Ta2NbGaN (Cmc21) by r2SCAN+SOC (remark: doubtful: it includes the strain energy of another functional's geometry) => mixing enthalpy with respect to Cmcm Ta<sub>3</sub>GaN and Cmcm Nb<sub>3</sub>GaN -4.015 meV atom⁻¹